At the MACE-MPA-0 (machine-learned potential) level, AuAsO4 in I-4 shows a minimum optical phonon frequency ω_min at the Γ point (imaginary modes negative) of 152.4 cm⁻¹.

According to rVV10, a nanosheet of V2Se in P4/nmm (2 ML) has a DOS within ~0.2 eV of EF of 0.877 states/eV per atom.

According to SevenNet-0 (machine-learned potential), the (100) surface of InAl2NP2 in Imm2 (3.8 Å film) has a surface energy of 0.6 J/m^2.

According to r2SCAN+rVV10, a CoPS(001) slab in P21/c (film 13.3 angstroms in thickness) has a surface energy of 1.4 J/m^2.